DFT results

tetragonal PrAsO4 (I4_1/a) / r2SCAN shifted to the HSE06 gap (remark: 4f levels left out) / direct optical absorption onset E_onset at 1 μm⁻¹: 6.27 eV / calculated onset–gap separation (E_onset − E_gap): 0.04 eV / direct optical absorption onset E_onset at 10 μm⁻¹: 6.65 eV / direct optical absorption coefficient α at λ = 589 nm: 0.00 per μm / maximum theoretical PV efficiency for a 0.5-micrometer-thick absorber (direct absorption only): 0.0 %
BaY2F8 (C2/m) / r2SCAN shifted to the HSE06 gap / direct optical absorption onset E_onset at 1 μm⁻¹: 9.69 eV / calculated onset–gap separation (E_onset − E_gap): 0.19 eV / direct optical absorption onset E_onset at 10 μm⁻¹: 10.51 eV / direct optical absorption coefficient α at λ = 589 nm: 0.00 per μm / maximum theoretical PV efficiency for a 0.5-micrometer-thick absorber (direct absorption only): 0.0 %
rhombohedral ScSbO3 (R3m) / r2SCAN shifted to the HSE06 gap / direct optical absorption onset E_onset at 1 μm⁻¹: 4.75 eV / calculated onset–gap separation (E_onset − E_gap): 0.07 eV / direct optical absorption onset E_onset at 10 μm⁻¹: 4.87 eV / direct optical absorption coefficient α at λ = 589 nm: 0.00 per μm / maximum theoretical PV efficiency for a 0.5-micrometer-thick absorber (direct absorption only): 0.0 %
triclinic C38H30Cl2O2P2Ru (P-1) / r2SCAN+rVV10 shifted to the HSE06 gap / direct optical absorption onset E_onset at 1 μm⁻¹: 4.36 eV / calculated onset–gap separation (E_onset − E_gap): 0.44 eV / direct optical absorption onset E_onset at 10 μm⁻¹: 4.41 eV / direct optical absorption coefficient α at λ = 589 nm: 0.00 per μm / maximum theoretical PV efficiency for a 0.5-micrometer-thick absorber (direct absorption only): 0.0 %
orthorhombic Na2FePO4F (Pbcn) / r2SCAN+U shifted to the HSE06 gap / direct optical absorption onset E_onset at 1 μm⁻¹: 3.84 eV / calculated onset–gap separation (E_onset − E_gap): 0.16 eV / direct optical absorption onset E_onset at 10 μm⁻¹: 7.24 eV / direct optical absorption coefficient α at λ = 589 nm: 0.00 per μm / maximum theoretical PV efficiency for a 0.5-micrometer-thick absorber (direct absorption only): 0.2 %
trigonal TiMnTeO6 (P-31c) / r2SCAN+U shifted to the HSE06 gap / direct optical absorption onset E_onset at 1 μm⁻¹: 3.33 eV / calculated onset–gap separation (E_onset − E_gap): 0.25 eV / direct optical absorption onset E_onset at 10 μm⁻¹: 3.54 eV / direct optical absorption coefficient α at λ = 589 nm: 0.00 per μm / maximum theoretical PV efficiency for a 0.5-micrometer-thick absorber (direct absorption only): 1.7 %
C12H12CdCl2N2 (C2/c) / r2SCAN+rVV10 shifted to the HSE06 gap / direct optical absorption onset E_onset at 1 μm⁻¹: 3.77 eV / calculated onset–gap separation (E_onset − E_gap): 0.09 eV / direct optical absorption onset E_onset at 10 μm⁻¹: 3.97 eV / direct optical absorption coefficient α at λ = 589 nm: 0.00 per μm / maximum theoretical PV efficiency for a 0.5-micrometer-thick absorber (direct absorption only): 0.4 %
triclinic HgAgCa2F8 (P-1) / r2SCAN shifted to the HSE06 gap / direct optical absorption onset E_onset at 1 μm⁻¹: 3.09 eV / calculated onset–gap separation (E_onset − E_gap): 0.02 eV / direct optical absorption onset E_onset at 10 μm⁻¹: 4.77 eV / direct optical absorption coefficient α at λ = 589 nm: 0.00 per μm / maximum theoretical PV efficiency for a 0.5-micrometer-thick absorber (direct absorption only): 2.9 %
hexagonal YCsO2 (P6_3/mmc) / r2SCAN shifted to the HSE06 gap / direct optical absorption onset E_onset at 1 μm⁻¹: 4.54 eV / calculated onset–gap separation (E_onset − E_gap): 0.32 eV / direct optical absorption onset E_onset at 10 μm⁻¹: 5.75 eV / direct optical absorption coefficient α at λ = 589 nm: 0.00 per μm / maximum theoretical PV efficiency for a 0.5-micrometer-thick absorber (direct absorption only): 0.0 %
trigonal TiNpAcO6 (P312) / r2SCAN shifted to the HSE06 gap / direct optical absorption onset E_onset at 1 μm⁻¹: 3.04 eV / calculated onset–gap separation (E_onset − E_gap): 0.10 eV / direct optical absorption onset E_onset at 10 μm⁻¹: 3.05 eV / direct optical absorption coefficient α at λ = 589 nm: 0.00 per μm / maximum theoretical PV efficiency for a 0.5-micrometer-thick absorber (direct absorption only): 3.8 %
orthorhombic GaSI (Pca2_1) / r2SCAN+rVV10 shifted to the HSE06 gap / direct optical absorption onset E_onset at 1 μm⁻¹: 3.25 eV / calculated onset–gap separation (E_onset − E_gap): 0.03 eV / direct optical absorption onset E_onset at 10 μm⁻¹: 3.72 eV / direct optical absorption coefficient α at λ = 589 nm: 0.00 per μm / maximum theoretical PV efficiency for a 0.5-micrometer-thick absorber (direct absorption only): 2.5 %
hexagonal GaScZn3BaO7 (P6_3mc) / r2SCAN shifted to the HSE06 gap / direct optical absorption onset E_onset at 1 μm⁻¹: 4.18 eV / calculated onset–gap separation (E_onset − E_gap): 0.02 eV / direct optical absorption onset E_onset at 10 μm⁻¹: 5.24 eV / direct optical absorption coefficient α at λ = 589 nm: 0.00 per μm / maximum theoretical PV efficiency for a 0.5-micrometer-thick absorber (direct absorption only): 0.0 %
CsCeCo2Cl8 (R-3) / r2SCAN+U+rVV10 shifted to the HSE06 gap / direct optical absorption onset E_onset at 1 μm⁻¹: 5.89 eV / calculated onset–gap separation (E_onset − E_gap): 1.69 eV / direct optical absorption onset E_onset at 10 μm⁻¹: 6.46 eV / direct optical absorption coefficient α at λ = 589 nm: 0.00 per μm / maximum theoretical PV efficiency for a 0.5-micrometer-thick absorber (direct absorption only): 0.0 %
monoclinic Sr2CuB2O6 (C2/m) / r2SCAN shifted to the HSE06 gap / direct optical absorption onset E_onset at 1 μm⁻¹: 4.10 eV / calculated onset–gap separation (E_onset − E_gap): 0.08 eV / direct optical absorption onset E_onset at 10 μm⁻¹: 4.10 eV / direct optical absorption coefficient α at λ = 589 nm: 0.00 per μm / maximum theoretical PV efficiency for a 0.5-micrometer-thick absorber (direct absorption only): 0.0 %
triclinic PbPF6Br (P1) / r2SCAN shifted to the HSE06 gap / direct optical absorption onset E_onset at 1 μm⁻¹: 4.78 eV / calculated onset–gap separation (E_onset − E_gap): 0.15 eV / direct optical absorption onset E_onset at 10 μm⁻¹: 4.80 eV / direct optical absorption coefficient α at λ = 589 nm: 0.00 per μm / maximum theoretical PV efficiency for a 0.5-micrometer-thick absorber (direct absorption only): 0.0 %
orthorhombic NiLi2F4 (Imma) / r2SCAN+U shifted to the HSE06 gap / direct optical absorption onset E_onset at 1 μm⁻¹: 6.45 eV / calculated onset–gap separation (E_onset − E_gap): 0.10 eV / direct optical absorption onset E_onset at 10 μm⁻¹: 8.20 eV / direct optical absorption coefficient α at λ = 589 nm: 0.00 per μm / maximum theoretical PV efficiency for a 0.5-micrometer-thick absorber (direct absorption only): 0.0 %
tetragonal PaCs3S8 (I-42m) / r2SCAN+rVV10 shifted to the HSE06 gap / direct optical absorption onset E_onset at 1 μm⁻¹: 2.85 eV / calculated onset–gap separation (E_onset − E_gap): 0.10 eV / direct optical absorption onset E_onset at 10 μm⁻¹: 2.95 eV / direct optical absorption coefficient α at λ = 589 nm: 0.00 per μm / maximum theoretical PV efficiency for a 0.5-micrometer-thick absorber (direct absorption only): 6.2 %
GdCd4O(BO3)3 (Cm) / r2SCAN shifted to the HSE06 gap / direct optical absorption onset E_onset at 1 μm⁻¹: 4.74 eV / calculated onset–gap separation (E_onset − E_gap): 1.03 eV / direct optical absorption onset E_onset at 10 μm⁻¹: 5.70 eV / direct optical absorption coefficient α at λ = 589 nm: 0.00 per μm / maximum theoretical PV efficiency for a 0.5-micrometer-thick absorber (direct absorption only): 0.0 %
orthorhombic AgBa3F7 (Cmcm) / r2SCAN shifted to the HSE06 gap / direct optical absorption onset E_onset at 1 μm⁻¹: 5.71 eV / calculated onset–gap separation (E_onset − E_gap): 0.95 eV / direct optical absorption onset E_onset at 10 μm⁻¹: 7.63 eV / direct optical absorption coefficient α at λ = 589 nm: 0.00 per μm / maximum theoretical PV efficiency for a 0.5-micrometer-thick absorber (direct absorption only): 0.0 %
triclinic C10H13ClN4O5S2 (P-1) / r2SCAN+rVV10 shifted to the HSE06 gap / direct optical absorption onset E_onset at 1 μm⁻¹: 4.33 eV / calculated onset–gap separation (E_onset − E_gap): 0.03 eV / direct optical absorption onset E_onset at 10 μm⁻¹: 4.37 eV / direct optical absorption coefficient α at λ = 589 nm: 0.00 per μm / maximum theoretical PV efficiency for a 0.5-micrometer-thick absorber (direct absorption only): 0.0 %
Li2MgCrF6 (P1) / r2SCAN+U shifted to the HSE06 gap / direct optical absorption onset E_onset at 1 μm⁻¹: 4.49 eV / calculated onset–gap separation (E_onset − E_gap): 0.07 eV / direct optical absorption onset E_onset at 10 μm⁻¹: 9.53 eV / direct optical absorption coefficient α at λ = 589 nm: 0.00 per μm / maximum theoretical PV efficiency for a 0.5-micrometer-thick absorber (direct absorption only): 0.0 %
orthorhombic Al3GdSrO7 (Cmm2) / r2SCAN shifted to the HSE06 gap / direct optical absorption onset E_onset at 1 μm⁻¹: 6.34 eV / calculated onset–gap separation (E_onset − E_gap): 0.39 eV / direct optical absorption onset E_onset at 10 μm⁻¹: 6.98 eV / direct optical absorption coefficient α at λ = 589 nm: 0.00 per μm / maximum theoretical PV efficiency for a 0.5-micrometer-thick absorber (direct absorption only): 0.0 %
orthorhombic TiZnBi2O6 (Amm2) / r2SCAN shifted to the HSE06 gap + spin-orbit coupling / direct optical absorption onset E_onset at 1 μm⁻¹: 3.87 eV / calculated onset–gap separation (E_onset − E_gap): 0.27 eV / direct optical absorption onset E_onset at 10 μm⁻¹: 4.38 eV / direct optical absorption coefficient α at λ = 589 nm: 0.00 per μm / maximum theoretical PV efficiency for a 0.5-micrometer-thick absorber (direct absorption only): 0.1 %
Pb4VO5(BO3) (P21/c) / r2SCAN shifted to the HSE06 gap / direct optical absorption onset E_onset at 1 μm⁻¹: 4.10 eV / calculated onset–gap separation (E_onset − E_gap): 0.10 eV / direct optical absorption onset E_onset at 10 μm⁻¹: 4.21 eV / direct optical absorption coefficient α at λ = 589 nm: 0.00 per μm / maximum theoretical PV efficiency for a 0.5-micrometer-thick absorber (direct absorption only): 0.0 %